First-principles data

formula; space group; theory; remark; mixing energy relative to Sn3Si4C3 and Ge3Si4C3 in the Cm structure [meV/atom]
Sn2GeSi4C3; Cm; HSE12; doubtful: it includes the strain energy of another functional's geometry; -2.222